Calculated properties

crystal; symmetry; system; functional; result
CsAu3Te2; P-3m1; -; r2SCAN+rVV10 shifted to the HSE06 gap; "computed onset above band gap 0.24 eV; onset of direct absorption at 10 per μm 2.87 eV; direct absorption at 589 nm 0.00 per μm; efficiency of an ideal solar cell 0.5 μm thick by direct absorption 7.8 %"
MgAg2Sb; I4/mmm; -; r2SCAN; resistivity times mean free path along worst axis 19.9 ×10⁻¹⁶ Ω m²
SmGd3Al4O12; Pm; -; r2SCAN; volume 10.4 Å³/atom
Pd7Pt2In3; Fmmm; -; r2SCAN; "mean Bader charge (Pd) -0.23 e; mean Bader charge (Pt) -0.52 e; mean Bader charge (In) 0.89 e"
Ta5GaP2; I4/mcm; -; r2SCAN; "shear modulus 119 GPa; Young's modulus 303 GPa; Poisson ratio 0.27; density 13.7 g/cm³; hydrostatic bulk modulus 217 GPa; universal anisotropy index 0.03"
Sb5Se8; F-43m; 121Sb Mössbauer spectrum; r2SCAN+rVV10; mean isomer shift against InSb -6.49 mm/s
Sc4Ru2PdGa; R-3m; 99Ru Mössbauer spectrum; r2SCAN; "isomer shift against Ru metal (Ru) 0.01 mm/s; quadrupole coupling (Ru) -0.11 mm/s; field gradient Vzz (Ru) -1.37 ×10²¹ V/m²; field gradient's asymmetry (Ru) 0.00"
Nb4SnC2S; P-6m2; -; r2SCAN; "unscreened plasma energy of free electrons 4.90 eV; least unscreened plasma energy over polarisations 3.30 eV; lowest plasmon 21.07 eV; plasmonic quality −ε1/ε2 at 633 nm 0.48; sunlight absorbed by an opaque piece 38 %; daylight through a 10 nm film 30 %"
Ce2ONCl; P3m1; -; r2SCAN; "nearest neighbours (Ce–N) 2.27 Å; nearest neighbours (Ce–O) 2.34 Å; nearest neighbours (Ce–Cl) 3.19 Å"
Y6P3Se2S; C2/m; -; r2SCAN; "unscreened plasma energy of free electrons 4.43 eV; least unscreened plasma energy over polarisations 3.84 eV; lowest plasmon 1.82 eV; width of clear window above plasmon 0.44 eV; sunlight absorbed by an opaque piece 53 %; daylight through a 10 nm film 81 %"
C10H20CuN2O6; P21/c; -; HSE06; computed least direct gap 4.42 eV
Ba13Sn8Si6P22; I-42m; -; r2SCAN+rVV10; "energy above hull 0.0 meV/atom; cohesive energy 4.21 eV/atom; density 4.48 g/cm³; formation energy with spin-orbit coupling -0.873 eV/atom"